Calculated properties

Calculations on an O atom (bonded to 3 In and 2 Ga; 2.80 Å from the defect) at an O vacancy holding one H (charge -1; as H on metal; the missing O was bonded to 2 In, 1 Ga and 1 Zn; nearest metals In at 2.1 Å, Ga at 2.1 Å, Zn at 2.2 Å, In at 2.3 Å and Zn at 3.3 Å) in amorphous InGaZnO4 with r2SCAN meta-GGA (remark: not checked against measurements; a learned potential made the glass; it may ionize in a larger cell; metals trap two of the electrons, and in HSE06 such forms are almost never as stable as charge +1; without the cell's charged background, about 0.2 eV higher per unit of positive charge; with the core hole its sign may differ) yield an O 1s binding energy shift without final-state effects, relative to the O average in the defect-free film of 0.47 eV and an initial-state contribution to the O 1s binding energy shift, referenced to the same atom with no defect present of 0.02 eV.